Simulation summary

crystal	space group	system	functional	remark	isotropic hf interaction constant a of ⁶⁹Ga [MHz]	anisotropic part (A∥ − a_iso)/2 of the ⁶⁹Ga hyperfine interaction [MHz]
wurtzite GaN	P63mc	Li on Ga's site next to P on N's site, charge -1, spin 1/2, about C3v symmetry, nucleus: Ga with 4 N at 1.89 to 1.97 Å, 3.62 Å from the atom with the most spin, mean of 6 alike	PBEsol on HSE06 geometries	the isotropic part lacks core polarization	-14.6	0.33